DFT results

[r2SCAN+rVV10] shorted Hf0.5Zr0.5O2-based FeCAP (Pca21 phase, (111) orientation) with Rh(111) electrodes, 6 cation planes thick, ordered alloy, fcc Rh strained to fit the film, abrupt single-domain model, polarization counted from cubic fluorite, with 1/2 N added for each outermost cation at its top interface, polarized toward the top interface (remark: not checked against measurements; includes any change in the interface's reconstruction): nitridation energy of the stoichiometric interface (relative to N2 at 0 K, uncorrected) = -0.38 eV per N added
[r2SCAN+rVV10] short-circuited TiN(111)/wz-AlN(0001)/TiN(111) heterostructure with each electrode terminated by its Ti plane, 8 cation planes thick, rock-salt TiN strained to fit the film, abrupt single-domain model, with 2/3 N added for each outermost cation at its top interface, polarized away from the top interface (remark: not checked against measurements; an electrode reconstructed; includes any change in the interface's reconstruction): nitridation energy of the stoichiometric interface (relative to N2 at 0 K, uncorrected) = -0.24 eV per N added
[RPBE on r2SCAN+rVV10 geometries] MFM capacitor at V = 0 (film: Pca21 Hf0.5Zr0.5O2 (001), both electrodes: IrO2 (100) with O termination), 8 cation planes thick, ordered alloy, rutile IrO2 strained to fit the film, abrupt single-domain model, polarization counted from cubic fluorite, with 1/2 N added for each outermost cation at its top interface, polarized away from the top interface (remark: not checked against measurements; an electrode reconstructed; the reference film became distorted at an interface; includes any change in the interface's reconstruction): nitridation energy of the stoichiometric interface (relative to N2 at 0 K, uncorrected) = 2.31 eV per N added